First-principles data

Pb7Th3Si6O25 (space group P1) by r²SCAN -> ΔE$_{f}$ -2.68 eV atom⁻¹
YThBi (space group P4/nmm, #129) by r²SCAN+rVV10 -> density 9.59 g/cm3, energy above the convex hull of competing phases 170 meV/atom, cohesive energy (E$_{coh}$) 5.00 eV atom⁻¹, density of states at the Fermi level 0.71 per eV per atom